Calculations on Al₂Rh₃Fe [P4/mmm] (uniaxially strained by -1.5% along [100]) with GGA-PBEsol yield a lowest zone-center optical phonon frequency (negative if imaginary) of 120.0 cm^-1.